Computed values

Ge2PtSe2S4 (space group Cm) by LDA → electron effective mass 0.45 m0
L1₂-ordered Pd3Ag, -1.5% biaxial strain in the (001) plane by MVS (remark: doubtful) → Fermi-surface average of vF 2.997 10⁵ m/s
Ti2ZrC (space group P63/mmc) by PBEsol+DMFT → calculated energy gap 0.00 eV
Ba4O3F (space group Pm-3m) by LDA → lowest zone-center optical phonon frequency (negative if imaginary) 84.89 cm-1
InGaSeTe (space group P3m1), -1.5% biaxial strain in the (0001) plane, other dimensions held by MACE-MPA-0+D3(BJ) (machine-learned potential) (remark: without LO-TO splitting) → ω_max(Γ) 250 cm-1
B20 PdAl, +0.75% shear strain between [110] and [001] by MACE-MPA-0 (machine-learned potential) → ΔE vs. the undeformed cell 0.157 meV per atom, shearing stress 0.461 GPa
LaPtGaN (space group P4/nmm) by r2SCAN+SOC → E_form -1.14 eV/atom
Ta3V (space group P2/m) by GGA-PBEsol → electron-phonon coupling strength λ 1.144, 300 K electron mean free path 2.286 nm
Ti3Fe (space group Immm) by AM05 (remark: doubtful: it includes the strain energy of another functional's geometry) → E_form -0.20 eV/atom
Ca4Au4As3P (space group Fmm2) by r²SCAN → mean bond length at the P site for 3-fold coordination 2.399 Å
ZnO (space group P3m1) by r2SCAN+SOC → calculated min. direct gap 1.115 eV; vs measured: ZnO (P63mc): band gap = 3.2 eV (bulk)
CaAl2P2 (space group R-3m) by r²SCAN → calculated energy gap 0.47 eV